formula, system, theory, peak restoring force on H [eV/Å], displacement of H along the outward surface normal at the maximum restoring force [angstrom], polar ejection angle θ as the H clears the surface [deg], tangential kinetic energy of the hydrogen atom as it breaks free of the surface [eV], instantaneous kinetic energy of the substrate atoms as the H breaks clear [eV], largest displacement of any substrate atom when the hydrogen atom breaks free of the surface [angstrom]
hydrogen-terminated silicon (110) surface (one H per topmost atom) after uptake of 4.8 HCl per square nanometer, "recoil ejection of H from the surface, kick along the outward normal to the H atom, which has 1 H-Si bond to the surface and lies 0.81 Å below the highest atom, 1.25 nm² cell at 0 K, one trajectory after a recoil of 4.299 eV", r²SCAN molecular dynamics, 2.95, 1.15, 42, 0.15, 0.11, 0.21